Computed values

formula & symmetry & system & functional & remark & result & observed \\
\hline
hexagonal SiIn & P6$_3$mc, #186 & - & vdW-DF & - & cell volume per atom 29.9 Å3/atom & - \\
Ge3SSeTe & P3m1 & - & HSE06@PBE & - & theoretical bandgap energy 0.70 eV & - \\
BaHf2O6Sr & P4/mmm & +2% uniaxial strain along [110], other dimensions held & RPBE & doubtful & hole conductivity effective mass (directional harmonic mean) 1.326 mₑ & - \\
rock-salt KCl & Fm-3m & - & PBE & - & a-axis lattice constant 6.382 angstrom; ρ 1.905 g/cm³; average nearest-neighbor distance 3.191 angstrom; shortest K–X distance (X in the first shell) 3.191 angstrom; first-shell K bond distance (max.) 3.191 angstrom & a = 6.292 Å (diffraction calibration standard), density 1.984 g/cm³ (cubic, specific gravity) \\
monoclinic VInAs & C2, #5 & - & PBE & - & mean density of states in a window of roughly ±0.2 eV centred on E$_F$ 0.612 states/eV per atom & - \\
4H diamond (carbon) & P6$_3$/mmc, #194 & - & r2SCAN & - & incompressibility 452 GPa & C (diamond): bulk modulus 443 GPa (isothermal) \\
tetragonal CdSnS$_2$ & P4mm, #99 & at a pressure of 2 GPa & revTPSS & doubtful & mean density of states in a window of roughly ±0.2 eV centred on E$_F$ 0.205 states/eV per atom & - \\
hexagonal Na$_6$SbBi & P-6m2, #187 & - & HSE06+D3(BJ) & - & theoretical bandgap energy 0.47 eV & - \\
hexagonal MnNiAl & P6$_3$/mmc, #194 & +2% uniaxial strain parallel to [1-100] & PET-OMat-S (machine-learned potential) & - & strain-induced change in total energy 3.132 meV/atom; uniaxial stress (tension positive) 3.927 GPa & - \\
BaAs2 & P6/mmm & - & PW91 & doubtful & average v$_F$ 3.841 10⁵ m/s & - \\
tetragonal PbSi$_7$ & I-42m, #121 & - & GFN1-xTB (tight binding) & - & cell volume per atom 23.9 Å3/atom & - \\
trigonal TaV$_2$Si$_3$C$_6$ & P3m1, #156 & - & r2SCAN & - & mean density of states in a window of roughly ±0.4 eV centred on E$_F$ 0.285 states/eV per atom & - \\